Simulation summary

hexagonal La2O3, (Y_La–Y_La) defect complex, charge +1, spin 1/2, about Cs symmetry by r²SCAN on HSE06 geometries -> net spin on all the La atoms 0.00 electrons, net spin on all the O atoms 1.02 electrons, net spin on all the Y atoms -0.02 electrons